Simulation summary

Calculations on subsurface O_i in Ir(111) (the most weakly bound atom of an adsorbed layer of 15.5 O atoms/nm² (9 per cell), with the others left on the surface, most stable site up to 2.15 Å deep) with RPBE on rescaled rev-vdW-DF2 geometries (remark: the same calculation in rev-vdW-DF2 missed its lab check on pure metals; metastable, as a structure with a displaced host atom lies lower; reference state: metastable, as a structure with a displaced host atom lies lower) yield an energy relative to O on the surface of 1.24 eV. With BEEF-vdW on rescaled rev-vdW-DF2 geometries, we obtain for interstitial O beneath the mixed Si/Ti-terminated (131) surface of C54 TiSi2 (axes a < b < c, the most weakly bound atom of an adsorbed layer of 5.4 O atoms/nm² (4 per cell), with the others left on the surface, most stable site 2.15 to 4.3 Å deep) (remark: the same calculation in rev-vdW-DF2 missed its lab check on pure metals) an energy relative to O on the surface of 2.79 eV. Calculations on O at a subsurface interstitial site of Si-terminated ZrSi2(021) (axes c < a < b, the most weakly bound atom of an adsorbed layer of 9.8 O atoms/nm² (6 per cell), with the others left on the surface, most stable site 2.58 to 5.16 Å deep) with rev-vdW-DF2 (remark: this method missed its lab check on pure metals) yield an energy relative to O on the surface of 1.86 eV. With BEEF-vdW on rescaled rev-vdW-DF2 geometries, we obtain for subsurface interstitial O under the Ru(10-10) surface (the most weakly bound atom of an adsorbed layer of 14.4 O atoms/nm² (10 per cell), with the others left on the surface, most stable site up to 2.15 Å deep) (remark: the same calculation in rev-vdW-DF2 missed its lab check on pure metals; reference state: metastable, as a structure with a displaced host atom lies lower) an energy relative to O on the surface of 0.00 eV. Calculations on subsurface interstitial O under the Al/Ru-terminated RuAl(110) surface (the most weakly bound atom of an adsorbed layer of 10.5 O atoms/nm² (8 per cell), with the others left on the surface, most stable site 2.15 to 4.3 Å deep) with BEEF-vdW on rescaled rev-vdW-DF2 geometries (remark: the same calculation in rev-vdW-DF2 missed its lab check on pure metals) yield an energy relative to O on the surface of 1.76 eV. With BEEF-vdW on rescaled rev-vdW-DF2 geometries, we obtain for subsurface interstitial O in the ferromagnetic Co(0001) slab (the most weakly bound atom of an adsorbed layer of 4.2 O atoms/nm² (2 per cell), with the others left on the surface, most stable site up to 2.15 Å deep) (remark: the same calculation in rev-vdW-DF2 missed its lab check on pure metals) an energy relative to O on the surface of 2.41 eV. Calculations on O at a subsurface interstitial site of Sc-terminated ScSi(010) (axes c < a < b, the most weakly bound atom of an adsorbed layer of 5.2 O atoms/nm² (3 per cell), with the others left on the surface, most stable site up to 2.15 Å deep) with r2SCAN+rVV10 on rescaled rev-vdW-DF2 geometries (remark: the same calculation in rev-vdW-DF2 missed its lab check on pure metals) yield an energy relative to O on the surface of 0.26 eV.